Q: What does r2SCAN+rVV10 give for C11H13BrN2O2 (P2_1)?
A: The ⟨V_Bader⟩(C) is 9.5 Å³, the ⟨V_Bader⟩(H) is 4.9 Å³, the ⟨V_Bader⟩(O) is 18.1 Å³, the ⟨V_Bader⟩(N) is 13.2 Å³ and the ⟨V_Bader⟩(Br) is 43.2 Å³.

Task: estimate the r2SCAN result for Al3PdHf3 (Cmcm).
Answer: ⟨V_Bader⟩(Hf) 17.3 Å³, ⟨V_Bader⟩(Pd) 25.6 Å³ and ⟨V_Bader⟩(Al) 16.4 Å³

Task: estimate the r2SCAN result for Sr2PtAlO6 (P-1).
Answer: ⟨V_Bader⟩(Sr) 15.0 Å³, ⟨V_Bader⟩(Pt) 11.1 Å³, ⟨V_Bader⟩(Al) 3.1 Å³ and ⟨V_Bader⟩(O) 11.8 Å³

Task: estimate the r2SCAN result for TiP2 (Pnma).
Answer: ⟨V_Bader⟩(Ti) 9.1 Å³ and ⟨V_Bader⟩(P) 16.8 Å³

Task: estimate the r2SCAN result for Zn8Ag3Sc (P3m1).
Answer: ⟨V_Bader⟩(Sc) 11.6 Å³, ⟨V_Bader⟩(Ag) 19.1 Å³ and ⟨V_Bader⟩(Zn) 14.5 Å³

Task: estimate the r2SCAN+rVV10 result for PdRb2Br2Cl2 (Pmm2).
Answer: ⟨V_Bader⟩(Rb) 27.2 Å³, ⟨V_Bader⟩(Pd) 23.2 Å³, ⟨V_Bader⟩(Br) 37.5 Å³ and ⟨V_Bader⟩(Cl) 31.8 Å³

Q: What does r2SCAN give for Ba2Ag2NiO2Se2 (I4/mmm)?
A: The ⟨V_Bader⟩(Ag) is 19.4 Å³, the ⟨V_Bader⟩(Ba) is 23.2 Å³, the ⟨V_Bader⟩(Ni) is 11.6 Å³, the ⟨V_Bader⟩(O) is 13.3 Å³ and the ⟨V_Bader⟩(Se) is 27.3 Å³.

Q: What does r2SCAN give for Eu2P3O10 (Cm)?
A: The ⟨V_Bader⟩(Eu) is 16.7 Å³, the ⟨V_Bader⟩(P) is 2.8 Å³ and the ⟨V_Bader⟩(O) is 14.7 Å³.

Task: estimate the r2SCAN+U result for LaTiP2O8 (C2).
Answer: ⟨V_Bader⟩(La) 18.9 Å³, ⟨V_Bader⟩(Ti) 8.4 Å³, ⟨V_Bader⟩(P) 2.8 Å³ and ⟨V_Bader⟩(O) 15.2 Å³

Q: What does r2SCAN give for Zn8AgSc3 (R3m)?
A: The ⟨V_Bader⟩(Sc) is 12.2 Å³, the ⟨V_Bader⟩(Ag) is 20.9 Å³ and the ⟨V_Bader⟩(Zn) is 17.0 Å³.

Task: estimate the r2SCAN result for AuCaBa3 (Pm-3m).
Answer: ⟨V_Bader⟩(Ba) 43.1 Å³, ⟨V_Bader⟩(Ca) 91.9 Å³ and ⟨V_Bader⟩(Au) 48.1 Å³

Task: estimate the r2SCAN+rVV10 result for PdFr2H4 (P4_2/mnm).
Answer: ⟨V_Bader⟩(Fr) 44.2 Å³, ⟨V_Bader⟩(Pd) 26.8 Å³ and ⟨V_Bader⟩(H) 11.2 Å³

Task: estimate the r2SCAN+U result for Cs3K2NpF9 (P-3m1).
Answer: ⟨V_Bader⟩(Cs) 38.4 Å³, ⟨V_Bader⟩(K) 18.4 Å³, ⟨V_Bader⟩(Np) 16.7 Å³ and ⟨V_Bader⟩(F) 18.5 Å³

Q: What does r2SCAN+rVV10 give for CeLaCs2Se4 (P-3m1)?
A: The ⟨V_Bader⟩(Cs) is 38.9 Å³, the ⟨V_Bader⟩(La) is 22.5 Å³, the ⟨V_Bader⟩(Ce) is 21.9 Å³ and the ⟨V_Bader⟩(Se) is 39.9 Å³.

Q: What does r2SCAN give for SnGa2Ta5 (Fmmm)?
A: The ⟨V_Bader⟩(Ta) is 16.9 Å³, the ⟨V_Bader⟩(Ga) is 16.5 Å³ and the ⟨V_Bader⟩(Sn) is 21.5 Å³.

Task: estimate the r2SCAN result for Fe4VZr5 (P4/mmm).
Answer: ⟨V_Bader⟩(Zr) 15.1 Å³, ⟨V_Bader⟩(V) 18.9 Å³ and ⟨V_Bader⟩(Fe) 18.5 Å³

Task: estimate the r2SCAN result for Ru3CoAs8 (P2/m).
Answer: ⟨V_Bader⟩(Co) 11.1 Å³, ⟨V_Bader⟩(Ru) 15.5 Å³ and ⟨V_Bader⟩(As) 17.5 Å³

Q: What does r2SCAN give for AgSrSi (I-4m2)?
A: The ⟨V_Bader⟩(Sr) is 20.0 Å³, the ⟨V_Bader⟩(Ag) is 28.4 Å³ and the ⟨V_Bader⟩(Si) is 27.0 Å³.

Q: What does r2SCAN give for Ni4V3As4 (Pm)?
A: The ⟨V_Bader⟩(V) is 10.5 Å³, the ⟨V_Bader⟩(Ni) is 12.1 Å³ and the ⟨V_Bader⟩(As) is 18.5 Å³.

Q: What does r2SCAN give for ordered BaZn2In0.5Ga1.5 (P-4m2)?
A: The ⟨V_Bader⟩(Ba) is 26.5 Å³, the ⟨V_Bader⟩(Zn) is 19.9 Å³, the ⟨V_Bader⟩(In) is 25.6 Å³ and the ⟨V_Bader⟩(Ga) is 23.1 Å³.

Task: estimate the r2SCAN result for pyrope (Al2Mg3Si3O12).
Answer: ⟨V_Bader⟩(Mg) 5.0 Å³, ⟨V_Bader⟩(Al) 3.1 Å³, ⟨V_Bader⟩(Si) 2.8 Å³ and ⟨V_Bader⟩(O) 13.2 Å³

Q: What does r2SCAN give for ordered Na0.5Li0.5SnS2 (Fmm2)?
A: The ⟨V_Bader⟩(Na) is 9.1 Å³, the ⟨V_Bader⟩(Li) is 3.7 Å³, the ⟨V_Bader⟩(Sn) is 20.8 Å³ and the ⟨V_Bader⟩(S) is 31.0 Å³.

Q: What does r2SCAN give for Au3K4I (R-3m)?
A: The ⟨V_Bader⟩(K) is 21.4 Å³, the ⟨V_Bader⟩(Au) is 42.3 Å³ and the ⟨V_Bader⟩(I) is 51.1 Å³.

Q: What does r2SCAN+U give for Ba2BiCoO5 (Cmc21)?
A: The ⟨V_Bader⟩(Ba) is 23.9 Å³, the ⟨V_Bader⟩(Bi) is 19.9 Å³, the ⟨V_Bader⟩(Co) is 10.9 Å³ and the ⟨V_Bader⟩(O) is 15.6 Å³.

Task: estimate the r2SCAN result for RuCo2Zr3 (P4/mmm).
Answer: ⟨V_Bader⟩(Zr) 14.0 Å³, ⟨V_Bader⟩(Co) 18.5 Å³ and ⟨V_Bader⟩(Ru) 21.8 Å³

Q: What does r2SCAN give for Ba2MgGa2 (C2/m)?
A: The ⟨V_Bader⟩(Ba) is 32.3 Å³, the ⟨V_Bader⟩(Mg) is 12.6 Å³ and the ⟨V_Bader⟩(Ga) is 40.7 Å³.

Task: estimate the r2SCAN+U result for Rb2NaCeBr6 (P21/c).
Answer: ⟨V_Bader⟩(Rb) 30.1 Å³, ⟨V_Bader⟩(Na) 9.8 Å³, ⟨V_Bader⟩(Ce) 20.8 Å³ and ⟨V_Bader⟩(Br) 44.6 Å³

Task: estimate the r2SCAN result for BiCo2Ho5 (I4/mcm).
Answer: ⟨V_Bader⟩(Ho) 20.3 Å³, ⟨V_Bader⟩(Co) 25.9 Å³ and ⟨V_Bader⟩(Bi) 41.0 Å³

Task: estimate the r2SCAN result for Zn5Pt6Ge (Immm).
Answer: ⟨V_Bader⟩(Pt) 18.4 Å³, ⟨V_Bader⟩(Zn) 10.2 Å³ and ⟨V_Bader⟩(Ge) 11.4 Å³

Task: estimate the r2SCAN result for HfIn2BaF8 (P2/m).
Answer: ⟨V_Bader⟩(Ba) 25.4 Å³, ⟨V_Bader⟩(In) 29.9 Å³, ⟨V_Bader⟩(Hf) 9.8 Å³ and ⟨V_Bader⟩(F) 16.0 Å³

Task: estimate the r2SCAN+U result for Li2VO(SO4)2 (I4cm).
Answer: ⟨V_Bader⟩(Li) 3.0 Å³, ⟨V_Bader⟩(V) 7.9 Å³, ⟨V_Bader⟩(S) 3.4 Å³ and ⟨V_Bader⟩(O) 16.4 Å³

Task: estimate the r2SCAN+rVV10 result for Ag2GeTe3 (Cc).
Answer: ⟨V_Bader⟩(Ag) 24.9 Å³, ⟨V_Bader⟩(Ge) 21.2 Å³ and ⟨V_Bader⟩(Te) 37.4 Å³